First-principles data

crystal & space group & system & theory & remark & result \\
\hline
RbHg2GaTe4 & I222 & lattice fixed to that of RbHg2InTe4 & evGW@r²SCAN & - & calculated energy band gap 2.55 eV \\
NbS & P4/nmm & - & r²SCAN & doubtful & average vF 4.679 10⁵ m/s \\
Ti5Al2CN2 & R-3m & - & rMS-RPBEl & doubtful: it includes the strain energy of another functional's geometry & formation energy per atom -1.07 eV atom⁻¹ \\
RbLiTiF6 & P312 & - & r²SCAN & doubtful & directional harmonic mean hole mass ⟨1/mh*⟩⁻¹ 6.446 mₑ \\
V4RhPt & F-43m & - & PET-OMat-S (machine-learned potential) & without LO-TO splitting & highest-frequency Γ mode without LO–TO splitting 412 cm⁻¹ \\
ZrPdAuPb & F-43m & - & r²SCAN & - & calculated density 12.62 g/cc; average distance from each atom to its closest neighbor 2.952 Å; lattice parameter a 6.817 Å; mean bond length between the Pb site and its 8 nearest neighbours 2.952 Å \\
PbSb2O6-type SrSb2O6 & P-31m & - & MACE-MPA-0 (machine-learned potential) & - & formation energy per atom -2.11 eV atom⁻¹ \\
Ag13In3 & Amm2 & - & MACE-MPA-0 (machine-learned potential) & - & polycrystalline shear modulus in the Voigt-Reuss-Hill approximation 19.93 GPa; modulus of elasticity (Hill average) 54.77 GPa; polycrystalline Poisson's ratio ν (Hill average) 0.374; longitudinal wave velocity of the polycrystalline aggregate 3.203 km s⁻¹; transverse acoustic velocity vT in polycrystalline form 1.438 km s⁻¹; ΘD (elastic) 181.6 K \\
C14H18Ag2Cl4P2 & C2/m & - & r²SCAN+D3(BJ) & - & calculated density 2.052 g/cc; average distance from each atom to its closest neighbor 1.334 Å; lattice parameter a 18.77 Å; cell parameter along the b axis 6.657 Å; cell length c 8.305 Å; ∠(a, c) of the conventional cell 109.1 degrees \\
ordered Sr2Sn0.75Ge0.25P2 & P1 & - & PET-OMat-S (machine-learned potential) & - & mean atomic volume 27.9 Å3/atom \\
TiCr2AlC2 & P63/mmc & +2% uniaxial strain along [0001] & HISS & - & total magnetic moment per atom 0.79 μ_B/atom \\
LiFeI4 & P2/m & alternating spin-up and spin-down (001) planes & HSE03 & doubtful: a label or description may not fit the structure that was computed & total magnetic moment per atom 0.00 μ_B/atom \\
K4Au2PBi & Amm2 & +2% uniaxial strain parallel to [100] & LAK & doubtful & directional harmonic mean hole mass ⟨1/mh*⟩⁻¹ 1.220 mₑ \\
C2H4FNS & P-1 & - & CAM-B3LYP & - & calculated Eg (direct) 7.357 eV \\
Pb2LaBiO6 & C2/m & lattice fixed to that of Ba2LaBiO6 & r²SCANh & - & calculated energy band gap 2.32 eV \\
SrGe3Te4 & Pm & - & HSE & - & mean bond length between the Sr site and its 8 nearest neighbours 3.390 Å \\